Simulation summary

crystal & theory & remark & result \\
\hline
F-43m ZnSe(111)A/Pnma Ca2Si(001) stack & r2SCAN+rVV10 & - & work of separation 1.29 J/m²; shortest film–substrate distance 2.37 Å; interface dipole potential 1.35 eV \\
P63/mmc La(0001)/Fm-3m BaF2(111) stack & r2SCAN+rVV10 & this method failed a lab check: work of separation & work of separation 0.524 J/m² \\
P63/mmc SrAgP(10-10)/P-4m2 AlInP2(100) [zincblende (110)] stack & r2SCAN+rVV10 & - & work of separation 0.846 J/m²; shortest film–substrate distance 2.35 Å; interface dipole potential -1.03 eV \\
P-62m Pd2Si(11-21) on P63/mmc Hf(10-11) & r2SCAN+rVV10 & - & work of separation 4.09 J/m²; shortest film–substrate distance 2.70 Å; contact potential difference (CPD) 1.08 eV \\
Pnma BaCu2S2(100)/Cmc21 Bi2SiO5(110) stack & r2SCAN+rVV10 & - & work of separation 1.23 J/m²; shortest film–substrate distance 2.48 Å; interface dipole potential 0.362 eV \\
R-3m KTbS2(0001) on P-3m1 La2O3(0001) & r2SCAN+rVV10 & - & work of separation 0.304 J/m²; shortest film–substrate distance 2.91 Å; interface dipole potential -1.04 eV \\
Pmc21 AlInN2(100) [wurtzite (11-20)] on C2/c V2Se9(110) & r2SCAN+rVV10 & - & work of separation 1.04 J/m²; shortest film–substrate distance 1.86 Å; interface dipole potential -1.09 eV \\
Pm-3m MgAg(110) on P63/mcm Ti5Si3(10-10) & r2SCAN+rVV10 & - & work of separation 2.67 J/m²; shortest film–substrate distance 2.53 Å; contact potential difference (CPD) 0.517 eV \\
Fm-3m CsF(100)/I4/mmm Ba2SnO4(001) stack & r2SCAN+rVV10 & - & work of separation 0.791 J/m²; shortest film–substrate distance 2.72 Å; interface dipole potential -0.838 eV \\
F-43m GaSb(110)/P2/c ScNbO4(110) stack & r2SCAN+rVV10 & - & work of separation 0.429 J/m²; shortest film–substrate distance 1.89 Å; interface dipole potential 0.654 eV \\
Pnnm CrB4(001)/R-3m Sr3V2O8(0001) stack & r2SCAN+rVV10 & this method failed a lab check: work of separation & work of separation 1.10 J/m² \\
bilayer InSiTe3 & r2SCAN+rVV10 & this method failed a lab check: work of separation & work of separation 0.263 J/m² \\
Li2O(111) (antifluorite type)/Au(111) interface & r2SCAN+rVV10 & this method failed a lab check: a work of adhesion's change between two substrates & work of separation 0.680 J/m²; interfacial work of adhesion (bounded above by 2γ of the metal) 0.683 J/m²; wetting angle 116 deg \\
Pm-3m CoAl(110)/I4/mmm Hf3Te2(001) stack & r2SCAN+rVV10 & - & work of separation 0.713 J/m²; shortest film–substrate distance 2.52 Å; contact potential difference (CPD) 0.937 eV \\
P-3m1 HfSe2(0001)/Pmc21 ScAlN2(110) [wurtzite (10-10)] stack & r2SCAN+rVV10 & - & work of separation 0.530 J/m²; shortest film–substrate distance 2.96 Å; interface dipole potential 0.589 eV \\
I4/mmm In(110)/Pm-3m ThTe(111) stack, fit 3 & r2SCAN+rVV10 & - & work of separation 1.98 J/m²; shortest film–substrate distance 3.23 Å; contact potential difference (CPD) 1.32 eV \\
P63/mmc Mg(0001)/Ia-3 Gd2O3(110) stack & r2SCAN+rVV10 & this method failed a lab check: work of separation & work of separation 1.05 J/m² \\
Pm-3m YZn(111)/P63/mmc Cr2AlC(0001) stack & r2SCAN+rVV10 & - & work of separation 3.88 J/m²; shortest film–substrate distance 2.58 Å; contact potential difference (CPD) -0.765 eV \\
P-31m CaSb2O6(10-11)/I41/a SrMoO4(101) stack & r2SCAN+rVV10 & - & work of separation 1.21 J/m²; shortest film–substrate distance 2.05 Å; interface dipole potential 1.57 eV \\
Fm-3m Ag(111)/P63/mmc Re(0001) stack & r2SCAN+rVV10 & - & work of separation 3.27 J/m²; shortest film–substrate distance 2.91 Å; contact potential difference (CPD) -0.355 eV \\
P42/nmc HfO2(001) on Pnnm FeSe2(010) & r2SCAN+rVV10 & - & work of separation 0.948 J/m²; shortest film–substrate distance 2.13 Å; interface dipole potential 0.383 eV \\
P-3m1 BaMg2P2(0001)/P-3m1 BaMg2Bi2(0001) stack & r2SCAN+rVV10 & - & work of separation 0.840 J/m²; shortest film–substrate distance 2.73 Å; interface dipole potential -0.660 eV \\
Pm-3m ScRh3(100)/P4/mmm Sr2Nb5O9(001) stack & r2SCAN+rVV10 & - & work of separation 2.21 J/m²; shortest film–substrate distance 2.32 Å; contact potential difference (CPD) 2.12 eV \\
P63/mmc PtSn(10-11) on Im-3m V(100) & r2SCAN+rVV10 & - & work of separation 3.94 J/m²; shortest film–substrate distance 2.59 Å; contact potential difference (CPD) 0.724 eV \\
P-1 Mg2V2O7(001)/F-43m CdSe(110) stack & r2SCAN+rVV10 & - & work of separation 0.322 J/m²; shortest film–substrate distance 2.36 Å; interface dipole potential -0.465 eV \\
C2/m Ni3Sn4(100)/C2/c Bi2Se3O10(100) stack, fit 2 & r2SCAN+rVV10 & this method failed a lab check: work of separation & work of separation 0.676 J/m² \\
I-42d ZnGeAs2(110)/Pa-3 SrN2O6(110) stack & r2SCAN+rVV10 & - & work of separation 0.220 J/m²; shortest film–substrate distance 2.33 Å; interface dipole potential 0.379 eV \\
Fd-3m YNi2(110) on Pnnm CaCl2(110) & r2SCAN+rVV10 & this method failed a lab check: work of separation & work of separation 0.747 J/m² \\
P21/c Pd7Se2(001)/P4/nmm LaCuOS(001) stack & r2SCAN+rVV10 & this method failed a lab check: work of separation & work of separation 2.19 J/m² \\
Im-3m W(111)/P-6m2 GaSe(0001) stack & r2SCAN+rVV10 & this method failed a lab check: work of separation & work of separation 1.31 J/m² \\
I4/mcm CoSn2(110)/Fm-3m Pd(100) stack & r2SCAN+rVV10 & - & work of separation 3.37 J/m²; shortest film–substrate distance 2.60 Å; contact potential difference (CPD) -0.564 eV \\
R-3m Bi2Se3(0001) on P-3m1 SrZn2As2(0001) & r2SCAN+rVV10 & - & work of separation 0.536 J/m²; shortest film–substrate distance 2.62 Å; interface dipole potential 0.0727 eV \\